Simulation summary

According to PET-OMAD-S (machine-learned potential), W substituting for Hf (4-fold site) in Hf3NbCN2 (I4mm) (1 in 15) has a ΔE_sub of 1.5 eV.